Calculated properties

Formula  Space group  Case  Functional  Volume per atom [Å³/atom]
Y2PtZnO6  R-3  -  MACE-MPA-0 (machine-learned potential)  13
SbB3P3As  Cm, No. 8  -  DFT-PBEsol  16
HfRb2ClBr5  I4mm, No. 107  -  rev-vdW-DF2  33
Sn4GeS4Se6  P3m1, No. 156  -  r²SCAN+D3(BJ)  24
Ca2Cs2H2Cl3F  Cmme, No. 67  -  DFT (r2SCAN)  26
Ge2TeS3  C2, No. 5  uniaxial [010] strain of -1%  PET-OMat-S+D3(BJ) (machine-learned potential)  26
InFe4Ti3  P4/mmm, No. 123  -  SevenNet-l3i5 (machine-learned potential)  13
Cu4RhTa  F-43m, No. 216  -  hybrid DFT (HSE06)  13
GaSc3Y2N6  P4mm, No. 99  external pressure of 5 GPa  DFT-PBEsol  12
Mn4V3Ge  R-3m, No. 166  -  MACE-MPA-0 (machine-learned potential)  12
InTaNbC  P-3m1, No. 164  -  SevenNet-l3i5 (machine-learned potential)  16
PbSn4Se5  C2/m  -  PET-OMat-S (machine-learned potential)  28